{"formula": "bcc Mo Σ5 (310)[001] symmetrical tilt grain boundary with Y impurity", "case": "one solute atom per 0.78 nm²", "xc": "r²SCAN", "remark": "this method missed its lab check", "segregation energy from a substitutional site in bulk Mo (negative if bound) (most stable site) [eV]": -1.09}
{"formula": "Ag at the coincidence interface of Mo(110) with N-terminated TiN(111)", "case": "substituting on the most compressed Mo site, one solute atom per 0.98 nm², matched at 14:13 surface cells, rotated by 0.8°, TiN strained by 0.2% and -2.7%", "xc": "r²SCAN", "remark": "not checked against measurements; an idealized interface, with no sites tried inside the TiN", "segregation energy from a substitutional site in bulk Mo (negative if bound) [eV]": 0.44}